First-principles data

Q: What does DFT-PBEsol give for K₂O₅Si₂ (space group Cc)?
A: The E_form is -2.58 eV per atom.
As measured, it has a formation enthalpy of -2508.7 kJ/mol (monoclinic, 298 K).

Task: estimate the hybrid DFT (HSE06) result for orthorhombic CaCl2 (space group Pnnm).
Answer: calculated electronic band gap 6.89 eV
As measured, it has a band gap of 10.5 eV (single crystal, XPS and quantum yield).